{"compound": "clean Al(111) single-crystal surface", "system": "ordered monolayer of the carboxylic acid C7H5F9O2 (R-COOH → RCOO* + ½ H2, R = 1H,1H,2H,2H-perfluorohexyl), 3.63 molecules per nm², 1 per cell", "method": "BEEF-vdW on rev-vdW-DF2 geometries", "remark": "not checked against measurements", "work function of the surface without the monolayer [eV]": 4.29}
{"compound": "clean Cu(110) single-crystal surface", "system": "ordered monolayer of the amine C4H11N (R-NH2 → RNH2*, R = butyl), 5.58 molecules per nm², 1 per cell", "method": "r²SCAN+rVV10 on rev-vdW-DF2 geometries", "remark": "not checked against measurements", "work function of the surface without the monolayer [eV]": 4.55}
{"compound": "bare Ti(0001)", "system": "ordered monolayer of the amine C4H11N (R-NH2 → RNH2*, R = butyl), 5.39 molecules per nm², 2 per cell", "method": "r²SCAN+rVV10 on rev-vdW-DF2 geometries", "remark": "not checked against measurements; r2SCAN+rVV10's magnetism here may be an artefact", "work function of the surface without the monolayer [eV]": 4.63}
{"compound": "clean Au(111) single-crystal surface", "system": "ordered monolayer of the amine C4H11N (R-NH2 → RNH2*, R = butyl), 5.49 molecules per nm², 2 per cell", "method": "rev-vdW-DF2", "remark": "not checked against measurements; without the herringbone reconstruction", "work function of the surface without the monolayer [eV]": 5.48}
{"compound": "bare θ-TaN(0001), ending in Ta", "system": "ordered monolayer of the thiol C10H5F17S (R-SH → RS* + ½ H2, R = 1H,1H,2H,2H-perfluorodecyl), 2.69 molecules per nm², 1 per cell", "method": "rev-vdW-DF2", "remark": "not checked against measurements", "work function of the surface without the monolayer [eV]": 5.29}
{"compound": "clean Ir(111) single-crystal surface", "system": "ordered monolayer of the sulfonic acid C4H10O3S (R-SO3H → RSO3* + ½ H2, R = butyl), 4.49 molecules per nm², 2 per cell", "method": "BEEF-vdW on rev-vdW-DF2 geometries", "remark": "not checked against measurements", "work function of the surface without the monolayer [eV]": 5.72}